When Sn2Ag3Cu3 [R3m, #160] is calculated with RPBE (remark: doubtful: it includes the strain energy of another functional's geometry), the ΔEf is 0.11 eV atom⁻¹.

We ran PBE+U on MgCr7O12 [Im-3] and found that its ΔEf is -2.15 eV atom⁻¹.

When Pb2ZrTiO6 [Pmm2] is calculated with vdW-DF-cx (remark: doubtful: it includes the strain energy of another functional's geometry), the ΔEf is -2.70 eV atom⁻¹.

When AlGaNP [Pmc21, #26] is calculated with DFT-r2SCAN (remark: doubtful: it includes the strain energy of another functional's geometry), the ΔEf is -0.69 eV atom⁻¹.

When K2SnGeCl6 [P4/mmm] is calculated with PET-MAD-S 1.6 (machine-learned potential), the ΔEf is -1.47 eV atom⁻¹.

When LiNaSe2 [P3m1, #156] (ordered P3m1 structure with 25% unlike-atom pairs) is calculated with PBE+D3(BJ) (remark: doubtful: it includes the strain energy of another functional's geometry), the ΔEf is -0.86 eV atom⁻¹.

When W2VCN2 [P3m1, #156] is calculated with PET-MAD-S 1.6 (machine-learned potential), the ΔEf is -0.53 eV atom⁻¹.

We ran SCAN on HfZrS4 [Pc] (remark: doubtful: it includes the strain energy of another functional's geometry) and found that its ΔEf is -1.73 eV atom⁻¹.

When SnHf2Ca2Cl5 [Immm, #71] is calculated with DFT-PBE (remark: doubtful: it includes the strain energy of another functional's geometry), the ΔEf is -1.33 eV atom⁻¹.

When Pt2Co2SiGe [P3m1, #156] is calculated with SCAN (remark: doubtful: it includes the strain energy of another functional's geometry), the ΔEf is -0.37 eV atom⁻¹.

When V3NbO8 [Immm, #71] is calculated with DFT-PBEsol, the ΔEf is -2.55 eV atom⁻¹.

We ran DFT (LDA) on PtZr2S2Se4 [P3m1, #156] (remark: doubtful: it includes the strain energy of another functional's geometry) and found that its ΔEf is -1.15 eV atom⁻¹.